DFT results

At the r2SCAN+rVV10 level, C8H18ClLiN2O4 (Fdd2) shows an electric field gradient Vzz at Li of 0.078 ×10²¹ V/m², an electric field gradient asymmetry η at the lithium nucleus of 0.46, an absolute value of eQV_zz/h at the lithium nucleus of 0.075 MHz, a highest nuclear quadrupole resonance frequency of lithium of 0.039 MHz, an electric field gradient Vzz at N of -3.41 ×10²¹ V/m² and an electric field gradient asymmetry η at the nitrogen nucleus of 0.03. At the r2SCAN level, rhombohedral Ca₃Pb(CO₃)₄ (R32, No. 155) shows a conduction-band density-of-states effective mass of 12 m_0, an effective density of states in the conduction band at 300 K of 1e+21 per cm³, a ΔE to next CB of 0.00 eV, a mh of 5.4 m_0, a DOS effective mass m*_DOS (holes) of 4.9 m_0 and a NV (300 K) of 2.8e+20 per cm³. At the r2SCAN+rVV10 level, rhombohedral CsUSeS (R3m, No. 160) shows a formation energy from the elements of -1.67 eV atom⁻¹. At the r2SCAN level, monoclinic Mg₇Si₈O₂₂(O₂) (C2/m, No. 12) shows a formation energy from the elements of -2.94 eV atom⁻¹. According to r2SCAN, Zr2TiIn2 (C2/m) has a number of electrons in occupied 4d states per Zr atom of 3.1, a centroid of the occupied Zr 4d PDOS (EF = 0) of -1.37 eV, a number of electrons in occupied 3d states per Ti atom of 2.8, a centroid of the occupied Ti 3d PDOS (EF = 0) of -1.20 eV, a number of electrons in occupied 5s states per In atom of 1.1 and a centroid of the occupied In 5s PDOS (EF = 0) of -5.91 eV. According to r2SCAN shifted to the HSE06 gap, BaCuCrSe3 (P21/m) has a calculated E_onset − Eg of 0.12 eV, a direct-transition absorption onset at α = 10 × 10⁴ cm⁻¹ of 2.12 eV, a 589 nm absorption coefficient due to k-conserving transitions of 9.3 per μm and an ideal PCE at 0.5 μm absorber thickness (direct transitions only) of 27.3 %. At the r2SCAN level, tetragonal Ta₄V₃Rh (P4/mmm, No. 123) shows an ωp of 4.62 eV, a r.m.s. Fermi speed of 3.80 ×10⁵ m/s, a ρλ of 9.34 ×10⁻¹⁶ Ω m², a lowest plasma frequency ωp of 3.51 eV, a highest plasma frequency ωp in any direction of 5.09 eV and a product of resistivity and electron mean free path along the most favourable axis of 7.60 ×10⁻¹⁶ Ω m². According to r2SCAN, cubic CuNi₅S₈ (F4̄3m, No. 216) has a minimum nickel–sulfur bond distance d_min of 2.20 Å and a minimum copper–sulfur bond distance d_min of 2.23 Å. At the r2SCAN level, rhombohedral CaLa₂Pd₉ (R3̄m, No. 166) shows a calculated E_gap of 0.00 eV. According to r2SCAN+rVV10, monoclinic SrYAuSe₃ (P2₁/m, No. 11) has a conduction-band density-of-states effective mass of 0.35 m_0, an effective density of states in the conduction band at 300 K of 5.1e+18 per cm³, a ΔE to next CB of 0.60 eV, a mh of 0.61 m_0, a DOS effective mass m*_DOS (holes) of 1.2 m_0 and a NV (300 K) of 3.4e+19 per cm³. At the r2SCAN+U+rVV10 level, triclinic VO(HPO₄)·4H₂O (P1̄, No. 2) shows a number of electrons in occupied 3d states per V atom of 3.0, an occupied V 3d band center relative to the valence band maximum of -3.25 eV, a number of electrons in occupied 1s states per H atom of 0.4, an occupied H 1s band center relative to the valence band maximum of -8.38 eV, a number of electrons in occupied 3p states per P atom of 1.1 and an occupied P 3p band center relative to the valence band maximum of -6.76 eV. According to r2SCAN, orthorhombic Na₂NHSO₃ (Pccn, No. 56) has a hull distance of 90 meV per atom, an energy of cohesion of 3.97 eV atom⁻¹ and a D_calc of 2.39 g/cc.